Calculated properties

Within ωB97M-V//r2SCAN+rVV10, the reaction O-Hf(C5H5)(NMe2)2* + O3 → O-Hf(NMe2)2(C5H5O3)* (oxidant's insertion; following O-H* + HfCp(NMe2)3 → O-Hf(C5H5)(NMe2)2* + HNMe2; the grafted Hf is bonded to two O of the surface) on hydroxylated m-HfO$_2$($\bar{1}$11) with 2.3 terminal and 2.3 bridging OH groups per nm² (slab model with a 1.31 nm² lateral cell) (remark: not checked against measurements) is found to have an adsorption energy before reaction (negative if bound) of -0.08 eV and a reaction energy (from the separated reactants to the product) of -1.29 eV.